{"compound": "HfSiO4", "space_group": "I41/amd", "system": "interstitial H next to interstitial H, charge 0, C2 symmetry, atom: one of the defect's two H, with 1 H and 1 Hf as neighbours", "method": "r²SCAN", "∠H–H–Hf [degrees]": 80}